Calculated properties

MgCd4ZnTe6 [#156] | HSE | calculated width of the largest electronic gap close to E_F 1.719 eV | calculated HOMO-LUMO gap 1.719 eV
CaInB2O6 [#148] | r²SCAN | lattice parameter along the a axis 4.914 Å | unit cell dimension c 16.55 Å
Co6PdNi [#156], (11-20) face, film thickness 6.3 Å | HSE (remark: doubtful: the cells may be in different spin or electronic states, so their differences needn't come from the stated change) | near-Fermi-level density of states (DOS, window half-width ≈ 0.2 eV) 0.188 states/eV per atom | spin polarization near the Fermi level 5.86 % | maximum spin magnetic moment on a single atom 2.218 Bohr magnetons
La4BiAs2 [#11], P(As) center, 1 out of 8 | r²SCAN | lattice parameter along the a axis 4.433 Å | b lattice parameter 14.56 Å | unit cell dimension c 7.506 Å | mean distance between the dopant and its 6 nearest neighbours 2.975 Å | lattice volume change on a per-atom basis -0.551 %
LaCo2 [#191], (11-20) face, film thickness 7.8 Å | AM05 | near-Fermi-level density of states (DOS, window half-width ≈ 0.2 eV) 1.383 states/eV per atom | spin polarization near the Fermi level -46.59 % | maximum spin magnetic moment on a single atom 1.110 Bohr magnetons
pyrochlore Sc2Mn2O7 | r²SCAN | maximum spin magnetic moment on a single atom 2.672 Bohr magnetons
TiGa [#141], (001) face, film thickness 9.6 Å | HSE | near-Fermi-level density of states (DOS, window half-width ≈ 0.2 eV) 0.443 states/eV per atom
ZnInAsTe [R3m], (11-20) surface, 10.7 Å film | HSE | mean distance to the closest neighbouring atom 2.539 Å | film thickness (nucleus to nucleus) 9.168 Å | shortest interatomic distance 2.418 Å
FeZnSnO4 [#74], H(i)× center, supercell of 28 atoms | HSE | near-Fermi-level density of states (DOS, window half-width ≈ 0.4 eV) 0.047 states/eV per atom | spin polarization near the Fermi level -6.15 % | total magnetization of the cell 16.05 Bohr magnetons | maximum spin magnetic moment on a single atom 3.627 Bohr magnetons
Mn4FeRh7Si4 [P-43m] | GGA-PBEsol (remark: doubtful: the cell and its end members may not have kept one structure) | energy relative to the composition-weighted average of MnFe2Si and MnRh2Si in their Fm-3m forms 4.401 meV atom⁻¹
TaSe2H [R3m] | mBEEF | CBM effective mass 0.59 m_0
Hf2V3Mo2 [#12] | PBEsol+DMFT | maximum long-time d-shell magnetic moment in the paramagnetic phase 0.712 Bohr magnetons | largest equal-time local magnetic moment of any d shell 2.041 Bohr magnetons | effective mass enhancement 1.406